At the DFT (r2SCAN) level, Hf5Re4Cu [P4/mmm] shows a density of 16.28 g/cm³, an energy above competing phases of 34 meV/atom, a cohesive energy of 6.91 eV/atom and a states at Fermi level of 0.68 per eV per atom. At the DFT (r2SCAN) level, the (110) surface of CdSiP2 [I-42d] shows an ionization potential of 5.72 eV. At the an optimally tuned hybrid (PBE-based) level, LaY<sub>3</sub>S<sub>6</sub> [P2<sub>1</sub>/m, No. 11] shows a tuned share of exact exchange at short range of 28.7 % and a spread of the Wannier function that it's tuned on of 2.52 Å². According to r2SCAN+rVV10, CuGa<sub>5</sub>Se<sub>8</sub> [P-42m, No. 111] has a density of 5.29 g/cm³, an energy above competing phases of 0 meV/atom and a cohesive energy of 3.58 eV/atom.